Calculated properties

crystal  system  functional  remark  result
amorphous InGaZnO$_{4}$  O atom (bonded to 2 In, 1 Ga and 1 Zn; 3.86 Å from the defect) at interstitial H (charge -1; as H on metal; nearest metals Zn at 1.6 Å, Zn at 1.7 Å, Ga at 2.5 Å, Ga at 2.8 Å and In at 3.5 Å)  HSE06 on r²SCAN geometries  such values missed their lab check; a learned potential made the glass; usually not the lowest form at this charge; includes a lasting rearrangement of the glass  quadrupole coupling C_Q of ¹⁷O 1.60 MHz
amorphous Ga$_{2}$O$_{3}$  O atom (bonded to 3 Ga; 3.76 Å from the defect) at an O vacancy holding one H (charge +1; as H on metal; the missing O was bonded to 4 Ga; nearest metals Ga at 1.8 Å, Ga at 2.1 Å, Ga at 2.2 Å, Ga at 2.3 Å and Ga at 3.4 Å)  r2SCAN  such values missed their lab check; a learned potential made the glass  quadrupole coupling C_Q of ¹⁷O 5.66 MHz; field-gradient asymmetry η 0.35
amorphous In-Ga-Zn oxide (In:Ga:Zn = 1:1:2)  O atom (bonded to 1 In, 1 Ga and 1 Zn; 3.31 Å from the defect) at interstitial H (charge +1; as a hydroxyl; nearest metals Zn at 2.3 Å, In at 2.6 Å, In at 2.8 Å, Ga at 2.8 Å and Zn at 3.3 Å)  HSE06 on r²SCAN geometries  such values missed their lab check; a learned potential made the glass  quadrupole coupling C_Q of ¹⁷O 3.95 MHz
a-In–Ga–Zn–O with cation ratio In:Ga:Zn = 3:1:2  O atom (bonded to 3 In and 2 Zn; to 3 In and 1 Zn without the defect; 2.85 Å from the defect) at an O vacancy holding one H (charge -1; as H on metal; the missing O was bonded to 3 In and 1 Zn; nearest metals Zn at 1.7 Å, In at 2.1 Å, In at 2.4 Å, In at 2.5 Å and In at 3.5 Å)  r2SCAN  such values missed their lab check; a learned potential made the glass; it may ionize in a larger cell; metals trap two of the electrons, and in HSE06 such forms are almost never as stable as charge +1  quadrupole coupling C_Q of ¹⁷O -1.51 MHz; field-gradient asymmetry η 0.60
amorphous gallium zinc oxide with an atomic Ga:Zn ratio of 1:2  O atom (bonded to 2 Ga and 1 Zn at 1.82 to 1.98 Å) (the higher in coupling of 2 such), non-defective cell, melt-quench realization 1  HSE06 on r²SCAN geometries  such values missed their lab check; a learned potential made the glass  quadrupole coupling C_Q of ¹⁷O 6.27 MHz
amorphous indium zinc oxide with an atomic In:Zn ratio of 1:1  O atom (bonded to 3 In and 1 Zn at 2.11 to 2.27 Å), non-defective cell, melt-quench realization 3  LAK on r²SCAN geometries  such values missed their lab check; a learned potential made the glass  quadrupole coupling C_Q of ¹⁷O -2.68 MHz
amorphous gallium zinc oxide with an atomic Ga:Zn ratio of 2:1  O atom (bonded to 2 Ga and 1 Zn; to 3 Ga and 1 Zn without the defect; 2.71 Å from the defect) at interstitial H (charge -1; as H on metal; nearest metals Ga at 1.6 Å, Ga at 2.1 Å, Ga at 2.9 Å, Zn at 3.1 Å and Zn at 3.2 Å)  r2SCAN  such values missed their lab check; a learned potential made the glass; usually not the lowest form at this charge; includes a lasting rearrangement of the glass  quadrupole coupling C_Q of ¹⁷O 2.79 MHz; field-gradient asymmetry η 0.82
amorphous In-Ga-Zn oxide (In:Ga:Zn = 1:3:6)  O atom (neighbours Ga at 1.83 Å (which has 3 O), Zn at 2.04 Å (4 O), Zn at 2.12 Å (4 O), Zn at 2.21 Å (3 O); 2.49 Å from the defect) at an O vacancy (charge 0; the missing O was bonded to 1 Ga and 3 Zn; nearest metals Zn at 1.4 Å, Zn at 1.6 Å, Zn at 2.0 Å, Ga at 2.5 Å and Zn at 2.9 Å)  HSE06 on r²SCAN geometries  such values missed their lab check; a learned potential made the glass  quadrupole coupling C_Q of ¹⁷O -4.97 MHz; field-gradient asymmetry η 0.33